When the recoil ejection of S from the surface of reconstructed bare monoclinic HfO2(001) with O then replaced by S at 11.4 per nm² (10.09 eV primary knock-on atom S, 1.84 Å deeper than the outermost atom, 6 S–Hf bonds to the slab, directed along the normal toward vacuum, 1.06 nm² cell, 0 K, one simulation) is calculated with r2SCAN molecular dynamics, the magnetic moment from the spin density inside the S's atomic spheres at a simulation time of 6.99 fs is 0.00 μB, the magnetic moment from the spin density inside the S's atomic spheres at a simulation time of 14.35 fs is 0.00 μB, the magnetic moment from the spin density inside the S's atomic spheres at a simulation time of 21.02 fs is 0.00 μB, the magnetic moment from the spin density inside the S's atomic spheres at a simulation time of 30.2 fs is 0.00 μB, the magnetic moment from the spin density inside the S's atomic spheres at a simulation time of 41.37 fs is 0.00 μB and the magnetic moment from the spin density inside the S's atomic spheres at a simulation time of 52.92 fs is 0.43 μB.